[MS2] cubic ClI3K4 (Pm-3m, no. 221) (remark: doubtful: it includes the strain energy of another functional's geometry): mixing energy relative to KCl and KI in the Fm-3m structure = 35.79 meV/atom